First-principles data

Compound; Functional; Largest long-lived d-shell local moment in the paramagnetic state [Bohr magnetons]; Largest unscreened (instantaneous) d-shell local moment [Bohr magnetons]
L12 TiCo3; PBEsol+DMFT; 0.380; 1.616